First-principles data

We ran HSE on MgCdHg2SeTe3 (space group Cm) (remark: doubtful: it includes the strain energy of another functional's geometry) and found that its energy of mixing from MgCd3SeTe3 and MgHg3SeTe3 in the Cm structure is -4.231 meV/atom.